Computed values

We ran HSE on near-interfacial oxygen vacancy in the SiO2/Si(110) system (interface 1, depth 3.5 Å into a-SiO2, 2 silicon neighbors) (remark: one site in one model; one charge is only metastable; this method missed its lab check) and found that its transition level above valence band of Si (+1/0) is -1.76 eV, its transition level below conduction band of Si (+1/0) is 2.89 eV, its transition level above valence band of amorphous SiO2 (+1/0) is 1.77 eV and its transition level below conduction band of amorphous SiO2 (+1/0) is 5.70 eV.

When interstitial hydrogen near the interfaces of a HfO2/SiO2 bilayer dielectric on Si(110) (2.7 Å into the amorphous SiO2 from interface 3, the second interface of SiO2 with HfO2, bonded to 1 O at charge +1, bonded to 1 Hf at charge -1) is calculated with r²SCAN (remark: one site in one model; its depth differs with its charge; the same calculation in HSE06 missed its lab check), the transition level above valence band of Si (+1/-1) is 0.75 eV.